We ran transition-state theory on r2SCAN+rVV10 on a single Si atom adsorbed on clean InAs(110) (remark: this method missed its lab check on barriers; a lower site may have been missed; the adatom is metastable, as it's lower once it enters or rearranges the surface) and found that its per-path rate constant for hopping in the lowest-barrier direction at 25 °C is 260 s⁻¹, its per-path rate constant for hopping in the lowest-barrier direction at 100 °C is 32000 s⁻¹, its per-path rate constant for hopping in the lowest-barrier direction at 250 °C is 7.5e+06 s⁻¹ and its per-path rate constant for hopping in the lowest-barrier direction at 400 °C is 1.5e+08 s⁻¹.
We ran transition-state theory on r2SCAN+rVV10 on a single Zr adatom on Cu(110) (remark: this method missed its lab check on barriers; the adatom is metastable, as it's lower once it enters or rearranges the surface; only a scale, as the barrier is under 3 kT) and found that its per-path rate constant for hopping in the lowest-barrier direction at 25 °C is 1.3e+11 s⁻¹, its per-path rate constant for hopping in the lowest-barrier direction at 100 °C is 2.2e+11 s⁻¹, its per-path rate constant for hopping in the lowest-barrier direction at 250 °C is 3.9e+11 s⁻¹ and its per-path rate constant for hopping in the lowest-barrier direction at 400 °C is 5.5e+11 s⁻¹.
When a single Bi atom adsorbed on clean TaC(100) is calculated with transition-state theory on RPBE with r2SCAN+rVV10's prefactor (remark: the same calculation in r2SCAN+rVV10 missed its lab check on barriers), the per-path rate constant for hopping in the lowest-barrier direction at 25 °C is 0.30 s⁻¹, the per-path rate constant for hopping in the lowest-barrier direction at 100 °C is 99 s⁻¹, the per-path rate constant for hopping in the lowest-barrier direction at 250 °C is 74000 s⁻¹ and the per-path rate constant for hopping in the lowest-barrier direction at 400 °C is 2.9e+06 s⁻¹.
We ran transition-state theory on rev-vdW-DF2 with r2SCAN+rVV10's prefactor on a lone Al adatom on an octahedrally coordinated (1T) SnS2 monolayer (remark: the same calculation in r2SCAN+rVV10 missed its lab check on barriers) and found that its per-path rate constant for hopping in the lowest-barrier direction at 25 °C is 1.2e-09 s⁻¹, its per-path rate constant for hopping in the lowest-barrier direction at 100 °C is 3.7e-05 s⁻¹, its per-path rate constant for hopping in the lowest-barrier direction at 250 °C is 5.0 s⁻¹ and its per-path rate constant for hopping in the lowest-barrier direction at 400 °C is 3500 s⁻¹.
When an isolated Zr adatom on Ir(100) is calculated with transition-state theory on PBEsol with r2SCAN+rVV10's prefactor (remark: the same calculation in r2SCAN+rVV10 missed its lab check on barriers), the per-path rate constant for hopping in the lowest-barrier direction at 25 °C is 1.1e-06 s⁻¹, the per-path rate constant for hopping in the lowest-barrier direction at 100 °C is 0.0053 s⁻¹, the per-path rate constant for hopping in the lowest-barrier direction at 250 °C is 86 s⁻¹ and the per-path rate constant for hopping in the lowest-barrier direction at 400 °C is 19000 s⁻¹.
We ran transition-state theory on HSE06//r2SCAN+rVV10 with r2SCAN+rVV10's prefactor on a lone Au adatom on an octahedrally coordinated (1T) PtSe2 monolayer (remark: the same calculation in r2SCAN+rVV10 missed its lab check on barriers; the program warned about an electronic state; may depend on the cell and k-mesh) and found that its per-path rate constant for hopping in the lowest-barrier direction at 25 °C is 4.7e+08 s⁻¹, its per-path rate constant for hopping in the lowest-barrier direction at 100 °C is 2.2e+09 s⁻¹, its per-path rate constant for hopping in the lowest-barrier direction at 250 °C is 1.3e+10 s⁻¹ and its per-path rate constant for hopping in the lowest-barrier direction at 400 °C is 3.5e+10 s⁻¹.
We ran transition-state theory on r2SCAN+rVV10 with PBEsol's prefactor on an isolated Ta adatom on Rh(111) (remark: this method missed its lab check on barriers; the slab's magnetism may be an artefact) and found that its per-path rate constant for hopping in the lowest-barrier direction at 25 °C is 210000 s⁻¹, its per-path rate constant for hopping in the lowest-barrier direction at 100 °C is 5.4e+06 s⁻¹, its per-path rate constant for hopping in the lowest-barrier direction at 250 °C is 2.2e+08 s⁻¹ and its per-path rate constant for hopping in the lowest-barrier direction at 400 °C is 1.7e+09 s⁻¹.
We ran transition-state theory on rev-vdW-DF2 with r2SCAN+rVV10's prefactor on Na adatom/4H-SiC(0001):H (one H on each outermost Si) (remark: the same calculation in r2SCAN+rVV10 missed its lab check on barriers; only a scale, as the barrier is under 3 kT) and found that its per-path rate constant for hopping in the lowest-barrier direction at 25 °C is 9.1e+11 s⁻¹, its per-path rate constant for hopping in the lowest-barrier direction at 100 °C is 1.1e+12 s⁻¹, its per-path rate constant for hopping in the lowest-barrier direction at 250 °C is 1.4e+12 s⁻¹ and its per-path rate constant for hopping in the lowest-barrier direction at 400 °C is 1.5e+12 s⁻¹.
When an isolated Al adatom on Zr(0001) is calculated with transition-state theory on r2SCAN+rVV10 with PBEsol's prefactor (remark: this method missed its lab check on barriers; the slab's magnetism may be an artefact), the per-path rate constant for hopping in the lowest-barrier direction at 25 °C is 8.9e+09 s⁻¹, the per-path rate constant for hopping in the lowest-barrier direction at 100 °C is 3e+10 s⁻¹ and the per-path rate constant for hopping in the lowest-barrier direction at 250 °C is 1.2e+11 s⁻¹.
We ran transition-state theory on r2SCAN+rVV10 with RPBE's prefactor on an isolated Rh adatom on Ni(100) (remark: this method missed its lab check on barriers) and found that its per-path rate constant for hopping in the lowest-barrier direction at 25 °C is 0.0018 s⁻¹, its per-path rate constant for hopping in the lowest-barrier direction at 100 °C is 2.1 s⁻¹, its per-path rate constant for hopping in the lowest-barrier direction at 250 °C is 6300 s⁻¹ and its per-path rate constant for hopping in the lowest-barrier direction at 400 °C is 540000 s⁻¹.
When an isolated Si adatom on Al(110) is calculated with transition-state theory on PBEsol with r2SCAN+rVV10's prefactor (remark: the same calculation in r2SCAN+rVV10 missed its lab check on barriers), the per-path rate constant for hopping in the lowest-barrier direction at 25 °C is 0.62 s⁻¹, the per-path rate constant for hopping in the lowest-barrier direction at 100 °C is 240 s⁻¹, the per-path rate constant for hopping in the lowest-barrier direction at 250 °C is 200000 s⁻¹ and the per-path rate constant for hopping in the lowest-barrier direction at 400 °C is 8.7e+06 s⁻¹.
When a single Pb adatom on Ag(111) is calculated with transition-state theory on PBEsol with r2SCAN+rVV10's prefactor (remark: the same calculation in r2SCAN+rVV10 missed its lab check on barriers; only a scale, as the barrier is under 3 kT), the per-path rate constant for hopping in the lowest-barrier direction at 25 °C is 8.4e+10 s⁻¹, the per-path rate constant for hopping in the lowest-barrier direction at 100 °C is 1.3e+11 s⁻¹, the per-path rate constant for hopping in the lowest-barrier direction at 250 °C is 2.3e+11 s⁻¹ and the per-path rate constant for hopping in the lowest-barrier direction at 400 °C is 3e+11 s⁻¹.
When P/WC(0001) (W-terminated, clean), single adatom is calculated with transition-state theory on r2SCAN+rVV10 (remark: this method missed its lab check on barriers), the per-path rate constant for hopping in the lowest-barrier direction at 25 °C is 130 s⁻¹, the per-path rate constant for hopping in the lowest-barrier direction at 100 °C is 16000 s⁻¹, the per-path rate constant for hopping in the lowest-barrier direction at 250 °C is 3.9e+06 s⁻¹ and the per-path rate constant for hopping in the lowest-barrier direction at 400 °C is 8.3e+07 s⁻¹.
When a single H adatom on monolayer 1T-ZrS2 is calculated with transition-state theory on HSE06//r2SCAN+rVV10 with r2SCAN+rVV10's prefactor (remark: the same calculation in r2SCAN+rVV10 missed its lab check on barriers; the program warned about an electronic state; may depend on the cell and k-mesh), the per-path rate constant for hopping in the lowest-barrier direction at 25 °C is 640 s⁻¹, the per-path rate constant for hopping in the lowest-barrier direction at 100 °C is 69000 s⁻¹, the per-path rate constant for hopping in the lowest-barrier direction at 250 °C is 1.5e+07 s⁻¹ and the per-path rate constant for hopping in the lowest-barrier direction at 400 °C is 2.9e+08 s⁻¹.
We ran transition-state theory on RPBE on a lone Ru adatom on the Mg-alloyed Ta(110) surface, with Mg in 25% of top-layer sites (remark: not checked against measurements; the adatom is metastable, as it's lower once it enters or rearranges the surface; the added element's arrangement is assumed; the prefactor is assumed, and may be tenfold off) and found that its per-path rate constant for hopping in the lowest-barrier direction at 25 °C is 6.7e-19 s⁻¹, its per-path rate constant for hopping in the lowest-barrier direction at 100 °C is 1.4e-12 s⁻¹, its per-path rate constant for hopping in the lowest-barrier direction at 250 °C is 2.4e-05 s⁻¹ and its per-path rate constant for hopping in the lowest-barrier direction at 400 °C is 0.27 s⁻¹.
When a single N atom adsorbed on clean RuO2(110) is calculated with transition-state theory on RPBE with rev-vdW-DF2's prefactor (remark: the same calculation in r2SCAN+rVV10 missed its lab check on barriers; the adatom is metastable, as it's lower once it enters or rearranges the surface; the slab's magnetism may be an artefact; the prefactor is assumed, and may be tenfold off), the per-path rate constant for hopping in the lowest-barrier direction at 25 °C is 2.6e-12 s⁻¹, the per-path rate constant for hopping in the lowest-barrier direction at 100 °C is 1.9e-07 s⁻¹, the per-path rate constant for hopping in the lowest-barrier direction at 250 °C is 0.069 s⁻¹ and the per-path rate constant for hopping in the lowest-barrier direction at 400 °C is 83 s⁻¹.
We ran transition-state theory on PBEsol with r2SCAN+rVV10's prefactor on an isolated V adatom on single-layer MoSe2 (remark: the same calculation in r2SCAN+rVV10 missed its lab check on barriers; a closer site of lower spin may have been missed) and found that its per-path rate constant for hopping in the lowest-barrier direction at 25 °C is 6.7 s⁻¹, its per-path rate constant for hopping in the lowest-barrier direction at 100 °C is 1800 s⁻¹, its per-path rate constant for hopping in the lowest-barrier direction at 250 °C is 1.1e+06 s⁻¹ and its per-path rate constant for hopping in the lowest-barrier direction at 400 °C is 3.8e+07 s⁻¹.
We ran transition-state theory on rev-vdW-DF2 with r2SCAN+rVV10's prefactor on an isolated Ag adatom on single-layer WS2 (remark: the same calculation in r2SCAN+rVV10 missed its lab check on barriers; only a scale, as the barrier is under 3 kT) and found that its per-path rate constant for hopping in the lowest-barrier direction at 25 °C is 1.1e+11 s⁻¹, its per-path rate constant for hopping in the lowest-barrier direction at 100 °C is 1.6e+11 s⁻¹, its per-path rate constant for hopping in the lowest-barrier direction at 250 °C is 2.6e+11 s⁻¹ and its per-path rate constant for hopping in the lowest-barrier direction at 400 °C is 3.3e+11 s⁻¹.
When one Y adatom on a θ-TaN(0001) slab whose next N layer is wholly NH is calculated with transition-state theory on rev-vdW-DF2 (remark: the same calculation in r2SCAN+rVV10 missed its lab check on barriers; it has partly or wholly broken a bond of the surface; an idealized termination; the prefactor is assumed, and may be tenfold off), the per-path rate constant for hopping in the lowest-barrier direction at 25 °C is 1.8e-11 s⁻¹, the per-path rate constant for hopping in the lowest-barrier direction at 100 °C is 1.2e-06 s⁻¹, the per-path rate constant for hopping in the lowest-barrier direction at 250 °C is 0.41 s⁻¹ and the per-path rate constant for hopping in the lowest-barrier direction at 400 °C is 520 s⁻¹.
When a single Ru adatom on monolayer h-BN under 3% of biaxial tension is calculated with transition-state theory on r2SCAN+rVV10 (remark: this method missed its lab check on barriers), the per-path rate constant for hopping in the lowest-barrier direction at 25 °C is 240000 s⁻¹, the per-path rate constant for hopping in the lowest-barrier direction at 100 °C is 6.4e+06 s⁻¹, the per-path rate constant for hopping in the lowest-barrier direction at 250 °C is 2.7e+08 s⁻¹ and the per-path rate constant for hopping in the lowest-barrier direction at 400 °C is 2.2e+09 s⁻¹.
We ran transition-state theory on PBEsol with r2SCAN+rVV10's prefactor on a single Co adatom on Mo(110) under 1.5% of biaxial tension (remark: not checked against measurements; functionals disagree on its spin) and found that its per-path rate constant for hopping in the lowest-barrier direction at 25 °C is 3600 s⁻¹, its per-path rate constant for hopping in the lowest-barrier direction at 100 °C is 210000 s⁻¹, its per-path rate constant for hopping in the lowest-barrier direction at 250 °C is 2.3e+07 s⁻¹ and its per-path rate constant for hopping in the lowest-barrier direction at 400 °C is 3.1e+08 s⁻¹.
When a single Y_ad on clean W2N(001) (β-Mo2N type, tetragonal) is calculated with transition-state theory on RPBE with rev-vdW-DF2's prefactor (remark: the same calculation in r2SCAN+rVV10 missed its lab check on barriers; the surface is metastable, as it has a lower form), the per-path rate constant for hopping in the lowest-barrier direction at 25 °C is 1.6 s⁻¹, the per-path rate constant for hopping in the lowest-barrier direction at 100 °C is 410 s⁻¹, the per-path rate constant for hopping in the lowest-barrier direction at 250 °C is 240000 s⁻¹ and the per-path rate constant for hopping in the lowest-barrier direction at 400 °C is 8.1e+06 s⁻¹.
We ran transition-state theory on PBEsol with r2SCAN+rVV10's prefactor on Ag/Si(100)-p(2×2) (single adatom, clean surface with buckled dimers) (remark: the same calculation in r2SCAN+rVV10 missed its lab check on barriers; the search for paths was incomplete) and found that its per-path rate constant for hopping in the lowest-barrier direction at 25 °C is 450000 s⁻¹, its per-path rate constant for hopping in the lowest-barrier direction at 100 °C is 1.2e+07 s⁻¹, its per-path rate constant for hopping in the lowest-barrier direction at 250 °C is 5e+08 s⁻¹ and its per-path rate constant for hopping in the lowest-barrier direction at 400 °C is 4e+09 s⁻¹.
We ran transition-state theory on r2SCAN+rVV10 on a single Ag adatom on bare CoSi2(111), ending in a Si-Co-Si trilayer (remark: this method missed its lab check on barriers) and found that its per-path rate constant for hopping in the lowest-barrier direction at 25 °C is 35000 s⁻¹, its per-path rate constant for hopping in the lowest-barrier direction at 100 °C is 1.4e+06 s⁻¹, its per-path rate constant for hopping in the lowest-barrier direction at 250 °C is 1e+08 s⁻¹ and its per-path rate constant for hopping in the lowest-barrier direction at 400 °C is 1e+09 s⁻¹.
When an isolated Rh adatom on Zn(0001) is calculated with transition-state theory on RPBE (remark: the same calculation in r2SCAN+rVV10 missed its lab check on barriers; the adatom is partly embedded, or the surface buckles under it; the prefactor is assumed, and may be tenfold off), the per-path rate constant for hopping in the lowest-barrier direction at 25 °C is 56000 s⁻¹, the per-path rate constant for hopping in the lowest-barrier direction at 100 °C is 2.9e+06 s⁻¹, the per-path rate constant for hopping in the lowest-barrier direction at 250 °C is 2.8e+08 s⁻¹ and the per-path rate constant for hopping in the lowest-barrier direction at 400 °C is 3.8e+09 s⁻¹.
When a single Ag atom adsorbed on clean NiAl(110) is calculated with transition-state theory on RPBE with r2SCAN+rVV10's prefactor (remark: the same calculation in r2SCAN+rVV10 missed its lab check on barriers), the per-path rate constant for hopping in the lowest-barrier direction at 25 °C is 1.8e+08 s⁻¹, the per-path rate constant for hopping in the lowest-barrier direction at 100 °C is 1.1e+09 s⁻¹, the per-path rate constant for hopping in the lowest-barrier direction at 250 °C is 9e+09 s⁻¹ and the per-path rate constant for hopping in the lowest-barrier direction at 400 °C is 2.9e+10 s⁻¹.
When a single O atom adsorbed on clean GaAs(110) is calculated with transition-state theory on HSE06//r2SCAN+rVV10 with r2SCAN+rVV10's prefactor (remark: the same calculation in r2SCAN+rVV10 missed its lab check on barriers; the saddle lies beneath the surface), the per-path rate constant for hopping in the lowest-barrier direction at 25 °C is 2.8e-26 s⁻¹, the per-path rate constant for hopping in the lowest-barrier direction at 100 °C is 1.5e-18 s⁻¹, the per-path rate constant for hopping in the lowest-barrier direction at 250 °C is 1e-09 s⁻¹ and the per-path rate constant for hopping in the lowest-barrier direction at 400 °C is 8e-05 s⁻¹.
We ran transition-state theory on r2SCAN+rVV10 on a single Cu adatom on graphene under 1.5% of biaxial tension (remark: this method missed its lab check on barriers; only a scale, as the barrier is under 3 kT) and found that its per-path rate constant for hopping in the lowest-barrier direction at 25 °C is 8.7e+11 s⁻¹, its per-path rate constant for hopping in the lowest-barrier direction at 100 °C is 9.1e+11 s⁻¹, its per-path rate constant for hopping in the lowest-barrier direction at 250 °C is 9.6e+11 s⁻¹ and its per-path rate constant for hopping in the lowest-barrier direction at 400 °C is 9.9e+11 s⁻¹.
We ran transition-state theory on RPBE with r2SCAN+rVV10's prefactor on Mo/Au(111) (single adatom, 3% biaxial compression) (remark: not checked against measurements; the adatom is metastable, as it's lower once it enters or rearranges the surface; only a scale, as the barrier is under 3 kT) and found that its per-path rate constant for hopping in the lowest-barrier direction at 25 °C is 7.2e+11 s⁻¹, its per-path rate constant for hopping in the lowest-barrier direction at 100 °C is 8.7e+11 s⁻¹, its per-path rate constant for hopping in the lowest-barrier direction at 250 °C is 1.1e+12 s⁻¹ and its per-path rate constant for hopping in the lowest-barrier direction at 400 °C is 1.2e+12 s⁻¹.
We ran transition-state theory on RPBE with r2SCAN+rVV10's prefactor on a single Zr adatom on Nb(110) (remark: the same calculation in r2SCAN+rVV10 missed its lab check on barriers; only a scale, as the barrier is under 3 kT) and found that its per-path rate constant for hopping in the lowest-barrier direction at 400 °C is 8.6e+10 s⁻¹.
We ran transition-state theory on r2SCAN+rVV10 on an isolated germanium adatom on TiN(111) with NH groups filling all nitrogen sites of the next growth layer (remark: this method missed its lab check on barriers; an idealized termination) and found that its per-path rate constant for hopping in the lowest-barrier direction at 25 °C is 120 s⁻¹, its per-path rate constant for hopping in the lowest-barrier direction at 100 °C is 16000 s⁻¹, its per-path rate constant for hopping in the lowest-barrier direction at 250 °C is 4.3e+06 s⁻¹ and its per-path rate constant for hopping in the lowest-barrier direction at 400 °C is 9.5e+07 s⁻¹.
When a single H atom adsorbed on clean RuAl(110) is calculated with transition-state theory on RPBE with rev-vdW-DF2's prefactor (remark: the same calculation in r2SCAN+rVV10 missed its lab check on barriers), the per-path rate constant for hopping in the lowest-barrier direction at 25 °C is 3.7e+07 s⁻¹, the per-path rate constant for hopping in the lowest-barrier direction at 100 °C is 5.3e+08 s⁻¹, the per-path rate constant for hopping in the lowest-barrier direction at 250 °C is 1.1e+10 s⁻¹ and the per-path rate constant for hopping in the lowest-barrier direction at 400 °C is 6.4e+10 s⁻¹.